compound & space group & functional & result \\
\hline
BaHfSb$_2$ & R$\bar{3}$m, No. 166 & DFT-r2SCAN & lowest zone-center optical phonon frequency (negative if imaginary) 76.17 cm^-1 \\
Pt$_3$S$_2$Se$_2$Te$_2$ & Cm, No. 8 & DFT-PBEsol & calculated band gap 0.00 eV \\